Calculated properties

According to r2SCAN, InAlB4N6 [Cm] (remark: doubtful: it includes the strain energy of another functional's geometry) has an energy of mixing from InAl5N6 and InB5N6 in the Cm structure of 173.4 meV/atom.